DFT results

[PBEsol] NaAsF6 (sodium hexafluoroarsenate), slab model of the (001) surface, about 8 Å thick (on the ordered crystal's own axes), with H for the outermost F: out-of-plane distance between the outermost atoms = 7.663 Å, d_NN between a substituted site and the rest of the film = 1.513 Å
[PBE] HfMoSi (space group Pnma, no. 62), (010) face, 3.5 Å film: calculated VBM–CBM gap = 0.00 eV
[SevenNet-l3i5 (machine-learned potential)] Sn4S5Se3 (space group Pm), neutral Se-on-Sn antisite (site 3 of 4), 24-atom cell, from the pure elements (remark: doubtful: it includes the strain energy of another functional's geometry): E_f = 2.20 eV
[MACE-MPA-0 (machine-learned potential)] monoclinic InGaO3, (100) face, 6.3 Å film: E_surf = 0.38 J/m2
[LDA] lautite (CuAsS) (space group Pnma), (100) surface, 5.6 Å film: E_vac − E_CBM = 4.44 eV
[PBE] CoNi2Si6 (space group I4/mmm, no. 139), (100) face, 3.8 Å film: electronic DOS in a window of about ±0.2 eV centered on the Fermi energy = 0.505 states/eV per atom
[PW91] AlGa3O6 (space group Cm, no. 8), neutral point defect V_O (site 6 of 6), 30-atom cell, from the pure elements (remark: doubtful: it includes the strain energy of another functional's geometry): E_f = 4.68 eV
[PBEsol] Pt2Ga3 (space group P-3m1, no. 164), (0001) face, 5.2 Å film: nearest-neighbor distance averaged over all atoms = 2.585 Å, geometric slab thickness excluding atomic radii = 3.489 Å, min. internuclear distance = 2.571 Å
[PBE] GeSb4Te4 (space group P-3m1, no. 164), neutral point defect Sb_Ge, 36-atom cell, from the pure elements (remark: doubtful): E_f = 0.44 eV
[MACE-MPA-0+D3(BJ) (machine-learned potential)] orthorhombic InS (space group Pnnm), (010) surface, 21.4 Å film: E_surf = 0.85 J/m2
[RPBE+D3] Bi2Sb2SeS2Te3, ultrathin sheet: E_vac − E_CBM = 4.57 eV
[PBE+D3(BJ)] Bi4Sb2Te9 (space group C2/m), sheet, 1 layer: energy of cleavage = 0.45 J/m2